compound	functional	remark	mean d-band energy of surface-layer Ti relative to the Fermi energy [eV]
Ru(0001) with 1/4 ML of substitutional Ti in the topmost layer	r²SCAN+rVV10	the added element's arrangement is assumed	0.99